Simulation summary

[DFT-r2SCAN] Ir-for-Ti substitution in amorphous TiB2, averaged over the different sites (remark: not checked against measurements; a learned potential made the glass; some hops differ from the host atom's; sites were chosen for an easy hop of the host's atom): binding energy to a neighboring Ti vacancy (positive = attractive) = 0.04 eV, vacancy-mechanism activation energy referenced to Ti self-diffusion, ΔEm − Eb with Eb positive for attraction = -0.40 eV
[DFT-r2SCAN] Ru-for-Ti substitution in amorphous Ti42Si8N50, averaged over the different sites (remark: not checked against measurements; a learned potential made the glass; some hops don't start from their lowest state; some hops differ from the host atom's; sites were chosen for an easy hop of the host's atom): binding energy to a neighboring Ti vacancy (positive = attractive) = 0.00 eV
[RPBE on r2SCAN geometries] P on Ti's site in amorphous Ti42C17N41, mean over sites (remark: not checked against measurements; a learned potential made the glass; some hops differ from the host atom's; sites were chosen for an easy hop of the host's atom): binding energy to a neighboring Ti vacancy (positive = attractive) = 0.56 eV, vacancy-mechanism activation energy referenced to Ti self-diffusion, ΔEm − Eb with Eb positive for attraction = -0.07 eV
[RPBE on r2SCAN geometries] Be-for-Ti substitution in amorphous Ti42C17N41, averaged over the different sites (remark: not checked against measurements; a learned potential made the glass; some hops differ from the host atom's; sites were chosen for an easy hop of the host's atom): binding energy to a neighboring Ti vacancy (positive = attractive) = 0.30 eV, vacancy-mechanism activation energy referenced to Ti self-diffusion, ΔEm − Eb with Eb positive for attraction = -0.63 eV
[PBEsol on r2SCAN geometries] Al-for-Ti substitution in amorphous Ti42Si8N50, averaged over the different sites (remark: not checked against measurements; a learned potential made the glass; some hops differ from the host atom's; sites were chosen for an easy hop of the host's atom): binding energy to a neighboring Ti vacancy (positive = attractive) = 0.26 eV
[RPBE on r2SCAN geometries] Bi-for-Ti substitution in amorphous Ti42C17N41, averaged over the different sites (remark: not checked against measurements; a learned potential made the glass; some hops differ from the host atom's; sites were chosen for an easy hop of the host's atom): binding energy to a neighboring Ti vacancy (positive = attractive) = 1.14 eV, vacancy-mechanism activation energy referenced to Ti self-diffusion, ΔEm − Eb with Eb positive for attraction = -1.77 eV
[RPBE on r2SCAN geometries] Nb-for-Ti substitution in amorphous TiN, averaged over the different sites (remark: not checked against measurements; a learned potential made the glass; only 2 sites gave a value; sites were chosen for an easy hop of the host's atom): binding energy to a neighboring Ti vacancy (positive = attractive) = 0.03 eV, vacancy-mechanism activation energy referenced to Ti self-diffusion, ΔEm − Eb with Eb positive for attraction = 0.50 eV
[RPBE on r2SCAN geometries] Ga-for-Ti substitution in amorphous Ti42C17N41, averaged over the different sites (remark: not checked against measurements; a learned potential made the glass; some hops differ from the host atom's; sites were chosen for an easy hop of the host's atom): binding energy to a neighboring Ti vacancy (positive = attractive) = 0.43 eV
[PBEsol on r2SCAN geometries] Ru on Ti's site in amorphous Ti38B25N37, mean over sites (remark: not checked against measurements; a learned potential made the glass; some hops differ from the host atom's; sites were chosen for an easy hop of the host's atom): binding energy to a neighboring Ti vacancy (positive = attractive) = -0.13 eV
[DFT-r2SCAN] Cu on Ti's site in amorphous TiB2, mean over sites (remark: not checked against measurements; a learned potential made the glass; some hops differ from the host atom's; sites were chosen for an easy hop of the host's atom): binding energy to a neighboring Ti vacancy (positive = attractive) = 0.02 eV, vacancy-mechanism activation energy referenced to Ti self-diffusion, ΔEm − Eb with Eb positive for attraction = -1.33 eV
[DFT-r2SCAN] P-for-Ti substitution in amorphous TiN, averaged over the different sites (remark: not checked against measurements; a learned potential made the glass; some hops differ from the host atom's; only 2 sites gave a value; sites were chosen for an easy hop of the host's atom): binding energy to a neighboring Ti vacancy (positive = attractive) = 0.50 eV, vacancy-mechanism activation energy referenced to Ti self-diffusion, ΔEm − Eb with Eb positive for attraction = -0.15 eV
[PBEsol on r2SCAN geometries] Ge-for-Ti substitution in amorphous TiN, averaged over the different sites (remark: not checked against measurements; a learned potential made the glass; some hops differ from the host atom's; some hops don't start from their lowest state; sites were chosen for an easy hop of the host's atom): binding energy to a neighboring Ti vacancy (positive = attractive) = 0.21 eV, vacancy-mechanism activation energy referenced to Ti self-diffusion, ΔEm − Eb with Eb positive for attraction = -0.76 eV
[DFT-r2SCAN] Ta-for-Ti substitution in amorphous Ti42Si8N50, averaged over the different sites (remark: not checked against measurements; a learned potential made the glass; sites were chosen for an easy hop of the host's atom): binding energy to a neighboring Ti vacancy (positive = attractive) = 0.08 eV, activation barrier for a jump into an adjacent vacant Ti site = 1.42 eV
[DFT-r2SCAN] Al on Ti's site in amorphous Ti42C17N41, mean over sites (remark: not checked against measurements; a learned potential made the glass; sites were chosen for an easy hop of the host's atom): binding energy to a neighboring Ti vacancy (positive = attractive) = 0.07 eV, activation barrier for a jump into an adjacent vacant Ti site = 0.96 eV, vacancy-mechanism activation energy referenced to Ti self-diffusion, ΔEm − Eb with Eb positive for attraction = -0.72 eV
[DFT-r2SCAN] W on Ti's site in amorphous Ti42Si8N50, mean over sites (remark: not checked against measurements; a learned potential made the glass; sites were chosen for an easy hop of the host's atom): binding energy to a neighboring Ti vacancy (positive = attractive) = 0.02 eV, activation barrier for a jump into an adjacent vacant Ti site = 1.66 eV
[RPBE on r2SCAN geometries] Mg-for-Ti substitution in amorphous Ti42C17N41, averaged over the different sites (remark: not checked against measurements; a learned potential made the glass; some hops differ from the host atom's; sites were chosen for an easy hop of the host's atom): binding energy to a neighboring Ti vacancy (positive = attractive) = 0.22 eV, vacancy-mechanism activation energy referenced to Ti self-diffusion, ΔEm − Eb with Eb positive for attraction = -1.12 eV
[RPBE on r2SCAN geometries] Ag-for-Ti substitution in amorphous Ti42C17N41, averaged over the different sites (remark: not checked against measurements; a learned potential made the glass; some hops differ from the host atom's; only 2 sites gave a value; sites were chosen for an easy hop of the host's atom): binding energy to a neighboring Ti vacancy (positive = attractive) = 0.83 eV
[PBEsol on r2SCAN geometries] Rh-for-Ti substitution in amorphous Ru50Ti50, averaged over the different sites (remark: not checked against measurements; a learned potential made the glass; only 1 site gave a value; sites were chosen for an easy hop of the host's atom): binding energy to a neighboring Ti vacancy (positive = attractive) = 0.02 eV, activation barrier for a jump into an adjacent vacant Ti site = 1.09 eV